DFT results

Q: What does HSE give for the (Cu_i–Zn_Si) defect complex in Si (charge +1, spin 1, about C3v symmetry, nucleus: Si with 4 Si at 2.35 Å, 3.83 Å from the atom with the most spin, mean of 3 alike) (remark: the ground state is unsure; probably depends on the cell's size; the isotropic part lacks core polarization)?
A: The isotropic ²⁹Si hyperfine coupling a is -4.90 MHz and the axial ²⁹Si hyperfine coupling b (A∥ = a + 2b) is -2.51 MHz.